hydroxylated α-quartz SiO2(0001) with 9.7 geminal silanols per nm², etch step (*O)2SiF2 + HF(g) + H2O(g) → (*O)SiF3 + *OH + H2O(g) (HF breaking the Si-O back bond, with H2O as the proton's relay), 1.44 nm² supercell; ωB97M-V//r²SCAN+rVV10 with a CCSD(T) cluster correction (remark: not checked against measurements); coadsorption energy of the two molecules before reaction (negative = bound) -1.17 eV; energy of reaction between the separated reactants and the separated products 0.01 eV; reaction energy with products still adsorbed, relative to the separated reactants -0.53 eV